Computed values

niobium disulphide, two-dimensional (2D) nanosheet, two layers, turned 180°, S over Nb by DFT (LDA) -> density of states within about 0.2 eV of the Fermi level 0.841 states/eV per atom